Calculated properties

Within DFT (r2SCAN), interstitial H at the perfect screw dislocation in Si [Fd-3m] (Burgers vector 1/2⟨110⟩, line along ⟨110⟩, core structure: glide set, reconstructed with a double period, one defect per 15.4 Å of line) (remark: this method missed its lab check) is found to have a dislocation binding energy of the defect with charge +1, positive if attractive of 0.82 eV and a dislocation binding energy of the defect with charge 0, positive if attractive of 1.10 eV. Ti on Si's site at the C core of the basal 90° Shockley partial in SiC [P63mc] (4H polytype, Burgers vector 1/3⟨1-100⟩, line along ⟨11-20⟩, glide plane (0001), core structure: glide set, with the single-period reconstruction, one defect per 12.3 Å of line) was studied in dielectric-dependent r²SCAN hybrid on r²SCAN geometries (remark: the same calculation in r2SCAN missed its lab check in Si), where its dislocation binding energy of the defect with charge 0, positive if attractive equals 1.10 eV. Carbon replacing arsenic at the gallium core of the Lomer edge dislocation in GaAs [F-43m] (Burgers vector 1/2⟨110⟩, line along ⟨110⟩, glide plane (001), core structure: 5/7 ring, one defect per 16.0 Å of line) was studied in HSE06 on r²SCAN geometries (remark: the same calculation in r2SCAN missed its lab check in Si; includes the potential of a charged line, which depends on the cell; the crystal between the cell's cores is strongly sheared), where its binding energy to the dislocation (positive = attractive) at a Fermi level 0.28 eV above the VBM equals 0.99 eV and its binding energy to the dislocation (positive = attractive) at a Fermi level 0.69 eV above the VBM equals 0.42 eV.